Computed values

In-Ga-Zn oxide (amorphous, 1:2:1 metal atomic ratio), O atom (bonded to 2 In and 1 Ga; 3.69 Å from the defect) at an O vacancy holding one H (charge -1; as H on metal; the missing O was bonded to 2 In and 1 Ga; nearest metals Ga at 1.6 Å, In at 1.9 Å, In at 2.3 Å, In at 3.2 Å and Zn at 3.3 Å) by HSE06 on r2SCAN geometries (remark: such values missed their lab check; a learned potential made the glass; metals trap two of the electrons, and in HSE06 such forms are almost never as stable as charge +1) -> quadrupole coupling C_Q of ¹⁷O 5.01 MHz
a-Si3N4 slab terminated by NH2 (4.3 nm⁻²) and NH (4.3 nm⁻²), HfI4 adsorbed, 1.16 nm² cell, gas at 10 Pa by transition-state theory on HSE06-D3(BJ)//r2SCAN+rVV10 (remark: not checked against measurements; includes a surface proton's move; one patch of a glass that a learned potential made; the slab has a lower form) -> log10 of the equilibrium fractional coverage by the intact molecule, ignoring reactions (250 °C) 0.0
bare amorphous InGaZnO4, surface Zn atom (bonded to 3 O, and to Cl of the adsorbate; 1.7 Å below the adsorbate-free surface's top heavy atom) beside intact adsorbed MoO2Cl2, coverage 0.86 per nm² by r2SCAN+rVV10 (remark: one small patch, and a learned potential made the glass; partly dissociated, with a bond stretched by over 18%; at best metastable, as a reacted form is lower) -> shortest bond length Zn-O 1.93 Å, longest bond length Zn-O 1.97 Å, bond length Zn-Cl (to the adsorbate) 2.34 Å
amorphous Al2O3 with 7.2 OH per nm², C atom (bonded to 3 H and N; one of 2 alike) of intact adsorbed SiMe3(NMe2), coverage 0.90 per nm² by r2SCAN on r2SCAN+rVV10 geometries (remark: one small patch, and a learned potential made the glass; the surface is metastable, as it has a lower form) -> Bader charge of C (ground state) 0.29 e, Bader charge of C (with the core hole, counting its charge) -0.81 e, adsorbate's gain of Bader electrons with the core hole (which overstates the charge transfer) 0.09
gas-phase dissociation AlMe(vinyl)⁻ → AlMe + C2H3⁻ by ωB97M-V//ωB97X-D3(BJ) (remark: not checked against measurements) -> dissociation energy at 0 K 2.49 eV
gas-phase ion-pair formation e⁻ + Si(vinyl)F3 → Si(vinyl)F2⁺ + F⁻ + e⁻ by CCSD(T)//ωB97X-D3(BJ) (remark: not checked against measurements) -> thermochemical threshold energy at 0 K 11.19 eV
the aqueous cleavage of the Si-C bond of SiF3-CH3 (a cluster model of a low-k organosilicate) by acid hydrolysis with H3O⁺, 4 further explicit waters, etchant at 1 mol/L, associative path by ωB97M-V/SMD//B3LYP-D4 (remark: this method missed its lab check; probably too high, as the hydronium must stay beside the bond) -> electronic energy of the reactant complex relative to the separated reactants -18.1 kJ/mol, electronic energy of the first transition state relative to the separated reactants (Si-O forms and H transfer) 25.3 kJ/mol, electronic energy of the intermediate relative to the separated reactants (adduct) -1.0 kJ/mol, electronic energy of the second transition state relative to the separated reactants (Si-O forms, Si-C breaks and H transfer) 112.4 kJ/mol, electronic energy of the product complex relative to the separated reactants -83.7 kJ/mol
an adlayer of NH2 on Al/Ni-terminated NiAl(110), 0.94 nm² cell by r2SCAN+rVV10//rev-vdW-DF2 (remark: not checked against measurements; the surface itself rearranges) -> mean formation energy per adsorbate (10.7 per nm², against NH3(g) and H2(g)) -0.38 eV, mean formation energy per adsorbate (12.8 per nm², against NH3(g) and H2(g)) -0.23 eV
Ir (Fm-3m, no. 225), free-standing 1.09 nm thick (110) film, 8 atomic layers, with 9.5 O atoms/nm² adsorbed in an ordered layer on the top face, 300 K, current along [1-10], by projection on atomic spheres by r2SCAN -> share of the ballistic conductance (on the adsorbed O) 2.7 %, share of the ballistic conductance (layer 1 from the top) 14.0 %, share of the ballistic conductance (layer 2 from the top) 14.6 %, share of the ballistic conductance (layer 3 from the top) 9.7 %, share of the ballistic conductance (layer 4 from the top) 10.0 %, share of the ballistic conductance (layer 5 from the top) 10.8 %
H3O⁺-promoted hydrolysis of the Si–F bond of Si(OH)3-F in aqueous acid, 3 further explicit waters, etchant at 1 mol/L, associative path by LC-ωPBE-D3(BJ)/SMD//B3LYP-D4 (remark: this method missed its lab check; the change with temperature is unreliable; probably too high, as the hydronium must stay beside the bond) -> log10 of the Eyring rate per bond in s⁻¹ (80 °C, 1 mol/L of etchant) -3.3, log10 of the Eyring rate per bond in s⁻¹ (160 °C, 1 mol/L of etchant) -2.1
Ga in place of one Co atom in the top plane of the ferromagnetic Co(0001) surface by BEEF-vdW on rescaled rev-vdW-DF2 geometries (remark: the same calculation in rev-vdW-DF2 missed its lab check on pure metals) -> substitution energy (Ga taken from gaseous GaH3 minus 3/2 H2, Co returned to ferromagnetic solid Co) -2.46 eV, segregation energy (from the like site 4.0 Å deep, negative if this site is favored) -0.84 eV
gas-phase reaction [Mg(NH2)2]2 → 2 Mg(NH2)2 by a collision-limit estimate on ωB97M-V//PBE0-D3(BJ) (remark: not checked against measurements) -> log10 of an upper bound on the high-pressure rate constant in s⁻¹ (200 °C) -8.8, log10 of an upper bound on the high-pressure rate constant in s⁻¹ (300 °C) -3.9, log10 of an upper bound on the high-pressure rate constant in s⁻¹ (400 °C) -0.5
amorphous SiO2 slab bearing 4.1 OH per square nanometer of surface, band of the skeletal bend at CH bonded to two C and Hf (mixed with the skeletal bend at Hf bonded to five C, two N and O; bend of CH bonded to two C and Hf; the higher in wavenumber of 2 such; 2 modes per cell) at the reacting site before the step O-H* + O-Hf(C5H5)(NMe2)2* → (O)2Hf(C5H5)(NMe2)* + HNMe2 (earlier: HfCp(NMe2)3 binds at O-H and loses NMe2 as HNMe2), 1.5 nm² cell by PBEsol (remark: not checked against measurements; one small patch, and a learned potential made the glass; rough, from few k-points) -> infrared intensity (per cell, summed over both in-plane directions) 2.1 km/mol
isolated neutral Mg–W atom pair, lowest electronic state found, relative to the separate atoms by scalar-relativistic CCSD(T) (remark: not checked against measurements; lacks spin-orbit coupling, which matters here; less sure, as one determinant describes the pair poorly) -> interaction energy (0.9 Å apart) 164.9 eV
reaction MoO2I2(g) + 3/2 N2H4(g) → Mo(s) + 3/2 N2(g) + 2 H2O(g) + 2 HI(g) by ωB97M(2) with measured sublimation enthalpies (remark: the same calculation in ωB97M-V missed its lab check) -> reaction enthalpy at 298 K -1.41 eV
α-Ga2O3 (R-3c), Mg on Ga's site, charge -1, no free-carrier scattering, 1e20 defects/cm³, 300 K, relaxation-time approximation by PBEsol (partly with r2SCAN force constants) + T-matrix and Boltzmann transport (remark: the same calculation in r2SCAN missed its lab check on dopants that give free carriers; the defect's scattering is probably a little low) -> phonon frequency (below which 50% of the heat is carried) 2.5 THz, phonon mean free path (below which 50% of the heat is carried) 67 nm